Q: What does GGA-PBEsol give for hexagonal Zr3Cu4Pb2 (space group P-62m)?
A: The mean density of states in a window of roughly ±0.2 eV centred on EF is 0.439 states/eV per atom.

Q: What does r²SCAN give for trigonal HfNb2N3 (space group P-3m1) (same cell size and shape as HfZr2N3)?
A: The mean density of states in a window of roughly ±0.2 eV centred on EF is 0.450 states/eV per atom.